First-principles data

PET-OMat-S (machine-learned potential) gives Ta5W (space group Cmmm) a volume of 18 Å³ per atom.
PET-OMat-S (machine-learned potential) predicts that AlAgTi6 (space group P-6m2, #187) has a bulk modulus B0 of 106 GPa.
PET-OMat-S (machine-learned potential) predicts that AlFeRuHf (space group F-43m, #216) (remark: without LO-TO splitting) has a highest-frequency Γ mode without LO–TO splitting of 291 cm^-1.
r2SCAN+rVV10 predicts that InAlO2 (space group Cm) has a softest optical mode frequency at q = 0 (negative if unstable) of 37.69 cm^-1.
PBEsol predicts that SrAgZn (space group P4/nmm) (on the lattice of SrPtZn) has a ρ × λ parallel to the c axis of 26.57 10⁻¹⁶ Ω m².
PBEsol0 predicts that ordered AlP0.125As0.75Sb0.125 (space group R3m, #160) has a calculated smallest valence-to-conduction band gap at the same k-point of 2.157 eV.
SCAN+rVV10 gives PtTa2S3Se3 (space group P3m1) an electronic DOS in a window of about ±0.2 eV centered on the Fermi energy of 0.418 states/eV per atom.
HSE06 predicts that Nb2Sr2Se7 (space group Cmc21, #36) has a calculated smallest valence-to-conduction band gap at the same k-point of 0.373 eV.
SOGGA gives Bi6Y3LuLa2 (space group C2/m, #12) a calculated E_gap of 0.0 eV.
PBEsol gives Mg2NF (space group I41/amd) an E_form of -1.8 eV/atom.
PET-MAD-S 1.6 (machine-learned potential) predicts that LiRbTeI6 (space group P312, #149) has a softest optical mode frequency at q = 0 (negative if unstable) of 27.65 cm^-1.
PBEsol gives lithium arsenide (space group Fm-3m, #225) a Γ-point frequency of the computational cell's topmost phonon branch of 383.8 cm^-1.
AM05 gives ordered Hf0.75Zr0.25GeSb (space group I4mm, #107) (under an applied pressure of 4 GPa) an electronic DOS in a window of about ±0.4 eV centered on the Fermi energy of 0.322 states/eV per atom.
TASK gives Pt5Sr (space group P6/mmm, #191) (biaxial ε∥ = -2.4%, (10-10) plane) an electronic DOS in a window of about ±0.2 eV centered on the Fermi energy of 0.494 states/eV per atom.
r2SCAN gives Rb2ZrClI2Br3 (space group Fmm2) a volume of 38 Å³ per atom.
MACE-MPA-0 (machine-learned potential) gives scandium aluminate (space group P21/m, #11) a softest optical mode frequency at q = 0 (negative if unstable) of 119.2 cm^-1.
mBJ predicts that PbSr6O8 (space group Fm-3m, #225) has an average electron effective mass of 0.70 m₀.
r2SCAN gives Na2KSbO4 (space group I-42m, #121) a softest optical mode frequency at q = 0 (negative if unstable) of 116.3 cm^-1, a one-third of the trace of the high-frequency dielectric tensor of 2.683, a long-wavelength refractive index n∞ averaged over polarisation directions of 1.638 and a birefringence (ne − no) of 0.013.
HSE06 predicts that YLuMg (space group I4mm, #107) (in the MgLaY lattice) (remark: doubtful: the average over energy may be far from the value at the Fermi level itself, and can even change the other way) has an electronic DOS in a window of about ±0.2 eV centered on the Fermi energy of 0.952 states/eV per atom.
r2SCAN gives Al2Rh3Nb (space group P4/mmm, #123) (in the NbRh3Ga2 lattice) an electronic DOS in a window of about ±0.2 eV centered on the Fermi energy of 0.320 states/eV per atom.
evGW0@r2SCAN gives ScGa2AlN4 (space group Cmmm) (+2% biaxial strain in the (010) plane) a calculated E_gap of 1.4 eV.
r2SCAN gives cubic perovskite HgCsF3 (-3.6% (111) biaxial strain, out-of-plane dimension fixed) an E_strained − E_unstrained of 24.93 meV per atom and an average in-plane stress (tensile positive) of -5.694 GPa.
PBEsol predicts that ZrCu2Sr2Se5 (space group C2/m, #12) has a bulk modulus B0 of 54 GPa.
r2SCAN gives NiPtMoTi (space group Pmmm, #47) an electron-phonon resistivity at 300 K of 15 μΩ·cm.